DFT results

Formula & Space group & Case & Theory & Result \\
\hline
Sn3Si3C2Ge4 & Pmm2 & - & PBE & density of states within about 0.4 eV of the Fermi energy 0.163 states/eV per atom \\
Ti$_3$VSi$_4$ & No. 47 & Mn-for-Ti substitution (Mn$_\text{Ti}$) (site 2 of 3), 16.7% Mn & LDA & density of states within about 0.4 eV of the Fermi energy 0.725 states/eV per atom; near-E$_F$ spin polarization 4.21 %; largest local spin magnetic moment μ$_{spin}$ 1.222 μ_B \\